Computed values

- SnPt2S2Se4 (P3m1), neutral Se vacancy (site 4 of 4), 36-atom cell, from the pure elements: rVV10 E_form 1.75 eV
- 4Hb-tantalum disulphide (P63/mmc, no. 194), calcium substitutional on tantalum (Ca_Ta) (site 1 of 2), on 1 of 12 sublattice sites: N12 DOS near EF (about ±0.4 eV) 0.471 states/eV per atom